Calculated properties

Calculations on the Ga_Sn defect in PtSnS₂Se₂ (P3m1) (substituted fraction x = 1/4) with PET-OMat-S+D3(BJ) (machine-learned potential) yield a substitution energy of 0.05 eV.